Simulation summary

compound  space group  case  method  remark  result
Sn₂Zn₇Na₂As₈  No. 137  -  r²SCAN+rVV10  -  weighted surface energy of the Wulff shape 0.59 J/m^2; largest {hkl} Wulff area fraction 43 %; flatness of the minimum-surface-energy crystal shape 2.08; elongation of the Wulff polyhedron 1; sphericity (Wulff construction) 0.83; nanoparticle formation energy (size 5 nm) -0.199 eV per atom
Ga₃Li₃As₄O₁₂  No. 18  -  HSE06  -  calculated smallest valence-to-conduction band separation at the same k-point 4.77 eV
InTi15O32  Amm2  -  r²SCAN+U  -  V/N 11.7 Å³/atom
Ti₃HfO₈  No. 21  -  HSE06  -  calculated bandgap energy 3.80 eV
Fe₃CoBa₈S₁₆  No. 6  -  r²SCAN+rVV10  the magnetic order is undecided  maximum local moment m_max 3.18 μ_B; volume magnetization μ0M 0.00 T; abs(P(EF)) 0.00 %; magnetic energy difference ΔE = E_other − EFM (lowest-energy other order) -42 meV per magnetic atom
Y2CoMnO6  P21/c  -  HSE06  -  calculated bandgap energy 1.72 eV
MgSrBa₂Si₂O₈  No. 164  (11-20)-oriented surface  r²SCAN  -  E_surf 0.80 J/m^2
BaCaYCuTeSe3  Cmc21  -  r²SCAN+rVV10  -  E_form -1.86 eV per atom
WCa₂O₅  No. 14  -  HSE06  -  calculated smallest valence-to-conduction band separation at the same k-point 4.24 eV; bandgap calculated with spin–orbit coupling (SOC) 4.18 eV
BeMn₁₅Ca₇BaP₁₆  No. 8  (0 1 0)-oriented surface  r²SCAN  -  E_surf 0.90 J/m^2
TiTl₂O₅  No. 12  -  HSE06  -  E_form -1.56 eV per atom
Al₃In₁₂GdF₂₄  No. 69  -  HSEsol  -  E_form -2.47 eV per atom
SnNi₂Sb  No. 51  -  r²SCAN+rVV10  -  incompressibility 133 GPa
CrMg₂O₅  No. 12  -  r²SCAN  -  E_form -2.40 eV per atom
Al₄Co₂LaCa  No. 11  -  r²SCAN  -  magnetic moment 0.00 Bohr magnetons per atom
Ga₂IrNi  No. 225  (3 3 1)-oriented surface, ISPIN = 1  r²SCAN+rVV10  -  electron work function 4.79 eV
LiB₂PN₄  No. 121  (1 1 0)-oriented surface  r²SCAN  -  E_surf 1.27 J/m^2
VNb₂Ba₃O₉  No. 186  -  r²SCAN  -  incompressibility 137 GPa
LaTaC2  R-3m  -  r²SCAN+rVV10  -  calculated bandgap energy 0.00 eV
(CSF4)(C2F4)5  P1  -  rev-vdW-DF2  -  ρ 2.11 g cm⁻³; formation energy with respect to competing phases 393 meV/atom
MoTa₃S₈  No. 28  -  r²SCAN+rVV10  -  E_form -1.11 eV per atom
Ru₄TaHf₃  No. 229  -  r²SCAN  -  incompressibility 225 GPa
BeCdSeS  No. 9  -  HSE06  -  calculated bandgap energy 3.05 eV
HgAl4  P21/m  -  r²SCAN  -  elastic shear modulus 16 GPa; Young modulus 43 GPa
ReW₂VZr₂O₁₆  No. 2  -  r²SCAN+rVV10  -  E_form -2.54 eV per atom
Ta₃Bi₄IO₁₆  No. 1  -  HSE06  -  calculated bandgap energy 3.54 eV
W₅Na₄S₂₀  No. 1  -  r²SCAN  -  magnetic moment 0.00 Bohr magnetons per atom
NbSeS  No. 164  -  r²SCAN+rVV10  the magnetic order is undecided  magnetic moment 0.28 Bohr magnetons per atom
Ag₂K₄Se  No. 122  neutral vacant silver site (Va_Ag)  r²SCAN+rVV10  -  total magnetic moment difference (cell with one vacancy minus perfect cell) 1 μ_B
Al₂Nb₃C  No. 213  -  r²SCAN+rVV10  -  V/N 14.8 Å³/atom
Pt12In12Ge16H  P4/mmm  no spin  r²SCAN  -  E_form -0.32 eV per atom
AlYTe₃  No. 36  -  HSE06+D3  -  calculated bandgap energy 1.50 eV